Calculated properties

Q: What does GGA-PBEsol give for a (010)-oriented surface of GaNi2Y2 [Immm, orthorhombic] (13.2 Å film)?
A: The work function is 3.87 eV.

Q: What does r2SCAN+SOC give for the (110) surface of MgZr2Mo [P4/mmm] (7.2 Å film)?
A: The work function is 4.08 eV.

Task: estimate the GGA-PBEsol result for a (11-20)-oriented surface of Eu2O2S [P-3m1, trigonal] (5.8 Å film).
Answer: work function 4.02 eV

Task: estimate the HSE result for a (001)-oriented surface of Ga2Os [Fddd, orthorhombic] (4.3 Å film) (remark: doubtful: the k-mesh, or the interpolation on it, may be too coarse).
Answer: work function 4.69 eV

Task: estimate the optB86b-vdW result for a (001)-oriented surface of Cu4Ru2La3 [C2/m, monoclinic] (8.0 Å film).
Answer: work function 3.51 eV

Task: estimate the r²SCAN result for a (11-20)-oriented surface of V2NbC2 [R-3m, rhombohedral] (7.5 Å film) (remark: doubtful).
Answer: work function 3.58 eV

Q: What does GGA-PBEsol give for a (101)-oriented surface of ordered Ba0.8Sr0.2Zn [P4/mmm, tetragonal] (11.6 Å film)?
A: The work function is 2.86 eV.

Q: What does r²SCAN give for a (010)-oriented surface of Ga2InN2As [Imm2, orthorhombic] (7.3 Å film)?
A: The work function is 3.75 eV.

Task: estimate the GGA-PBEsol result for the (110) surface of MnFe4Ni5 [P4/m] (11.7 Å film).
Answer: work function 4.33 eV

Q: What does BEEF-vdW give for a slab cut parallel to the (100) plane of AlGaZn2La (about 10 Å thick ({100} on the underlying tetragonal axes))?
A: The work function is 4.04 eV.

Q: What does mBEEF give for the (101) surface of Mg2HfZn3 [P4/mmm] (12.0 Å film)?
A: The work function is 4.11 eV.

Q: What does r²SCAN give for a (101)-oriented surface of GaAuSr4 [P4/mmm, tetragonal] (11.1 Å film)?
A: The work function is 2.64 eV.